Q: What does LAK give for cubic strontium hafnate [Pm-3m, no. 221]?
A: The Poisson's ratio (Hill average) is 0.248, the longitudinal speed of sound in a polycrystal is 6.567 km/s, the transverse speed of sound in a polycrystal is 3.803 km/s and the elastic Debye temperature is 520.6 K.
Experiment gives SrHfO3 (orthorhombic perovskite, Pnma) a longitudinal speed of sound of 6118 m/s, or 6.118 km/s (ceramic, 298 K, 91% dense, ultrasonic pulse-echo), a transverse speed of sound of 3531 m/s (ceramic, 298 K, 91% dense, ultrasonic pulse-echo) and a Debye temperature of 490 K (ceramic, from elastic constants, 91% dense, ultrasonic pulse-echo).